{"compound": "LiCu2TaSe4", "space_group": "P-42m", "method": "ensemble Monte Carlo (on r2SCAN's valleys corrected by HSE06)", "electron drift velocity at 100 kV/cm [10⁷ cm/s]": 0.50}
{"compound": "GaSiTe3", "space_group": "P-31m", "method": "ensemble Monte Carlo (on r2SCAN's valleys corrected by HSE06)", "remark": "with couplings borrowed from higher states", "electron drift velocity at 100 kV/cm [10⁷ cm/s]": 0.51}
{"compound": "Ag2HgSiSe3S", "space_group": "Cm", "method": "ensemble Monte Carlo (on r2SCAN's valleys corrected by HSE06)", "remark": "with imaginary phonons left out", "electron drift velocity at 100 kV/cm [10⁷ cm/s]": 0.85}